First-principles data

orthorhombic chromium dioxide (CrO2) (Pbcn, #60) / r2SCAN+U / largest atomic moment 1.97 μB / magnetisation 0.83 T / size of the spin polarisation at Fermi level 100 % / lead of parallel spins over the best other order 73 meV per magnetic atom; vs measured: CrO2 (rutile, P42/mnm): saturation magnetisation = 0.615 T (293 K)
rhombohedral Al1 C1 Mn2 (R-3m, #166) / r²SCAN / largest atomic moment 2.30 μB / magnetisation 0.00 T / size of the spin polarisation at Fermi level 0.00 % / lead of parallel spins over the best other order -86 meV per magnetic atom
rhombohedral Co2 Fe6 Hf2 Sn3 Ti3 (R-3m, #166) / r²SCAN / largest atomic moment 1.93 μB / magnetisation 0.00 T / size of the spin polarisation at Fermi level 0.00 % / lead of parallel spins over the best other order -14 meV per magnetic atom
hexagonal Co1 S6 Ti1 W2 (P6_3/mcm, #193) / r2SCAN+rVV10 / largest atomic moment 2.10 μB / magnetisation 0.00 T / size of the spin polarisation at Fermi level 0.00 % / lead of parallel spins over the best other order -25 meV per magnetic atom